Simulation summary

Within r2SCAN+rVV10, Rh2WO6 (space group P42/mnm, No. 136) is found to have a formation energy of -1.58 eV/atom.